First-principles data

Compound  Space group  Theory  Remark  Mixing energy relative to Hf and Zr in the P63/mmc structure [meV per atom]
HfZr  C2/m  PW91  doubtful: it includes the strain energy of another functional's geometry  1.727